HSE06 gives an H-decorated N dangling bond with two Si neighbours near the interface of Si₃N₄ on the polar surfaces of GaN (1.8 Å from the N-face GaN (0001̄) interface (interface 2) into the amorphous Si₃N₄) (remark: one site in one model; shallow levels aren't counted; a lower structure may be missing; a form with H as a separate proton is probably lower) a stable charge from the valence band maximum to the conduction band minimum of GaN of 0.00 e.